{"compound": "Cs2CeCl6", "space_group": "Fm-3m", "system": "(111) surface, 12.2 Å film", "method": "PBEsol", "electron affinity [eV]": 5.16}
{"compound": "TaWMo2", "space_group": "Immm", "system": "(010) surface, 11.2 Å film", "method": "LDA", "density of states within about 0.2 eV of the Fermi level [states/eV per atom]": 0.748}